[r2SCAN, of the electrons alone, at long wavelengths] AgBiS2 (C2/m): real part of the refractive index = 3.580, refractive index anisotropy (Δn) = 0.439
[DFT (PBEsol)] WNi4 (I4/m): bulk resistivity at room temperature = 27 uOhm cm
[r2SCAN meta-GGA] SnAlMgLi5 (R3m, #160): ρ_calc = 2.36 g/cm^3, energy relative to the most stable decomposition products = 44 meV/atom, cohesive energy (E_coh) = 2.32 eV/atom, Fermi-level density of states = 0.30 per eV per atom
[DFT (PBEsol)] Ni2BaP2 (I4/mmm, #139), wavelength: 633, thickness: 10: lowest principal plasma energy = 3.79 eV, intermediate principal plasma energy normalized to the largest = 1, optical reflectance for 633 nm light = 37 %, −ε1/ε2 at 633 nm = 0.00, L* = 64, CIE a* = 1